First-principles data

Formula	Space group	System	Functional	Remark	Result
tetragonal Nb4N3	-	-	PBEsol+DMFT	-	largest lasting moment of a d shell in the paramagnet 0.095 μB; largest instantaneous moment of a d shell 1.629 μB
Mn2NiGe	P4/mmm	neutral Mn-on-Ge antisite, 32-atom cell	PBEsol+DMFT	-	largest lasting moment of a d shell in the paramagnet 3.541 μB; largest instantaneous moment of a d shell 3.708 μB
ScCr2Ga4	I4/mmm	-	PBEsol+DMFT	-	largest lasting moment of a d shell in the paramagnet 0.679 μB; largest instantaneous moment of a d shell 2.157 μB; mass enhancement of the quasiparticles 1.617
CFTS (Cu2FeSnS4)	P-42m	-	PBEsol+DMFT	-	largest lasting moment of a d shell in the paramagnet 3.205 μB; largest instantaneous moment of a d shell 3.288 μB
K2MnSe2	Ibam	neutral hydrogen in an interstitial position (H_i), supercell of 30 atoms	PBEsol+DMFT	not the ground state	largest lasting moment of a d shell in the paramagnet 4.742 μB; largest instantaneous moment of a d shell 4.769 μB
HfNiPdSn	F-43m	-	PBEsol+DMFT	-	largest lasting moment of a d shell in the paramagnet 0.052 μB; largest instantaneous moment of a d shell 0.965 μB; mass enhancement of the quasiparticles 1.140
HfMoSi4 (110)	P4/mmm	4.5 Å thin film	PBEsol+DMFT	-	largest lasting moment of a d shell in the paramagnet 0.134 μB; largest instantaneous moment of a d shell 1.738 μB; mass enhancement of the quasiparticles 1.042
ZnVO3	Pnma	-	PBEsol+DMFT	-	largest lasting moment of a d shell in the paramagnet 0.845 μB; largest instantaneous moment of a d shell 1.568 μB; mass enhancement of the quasiparticles 3.404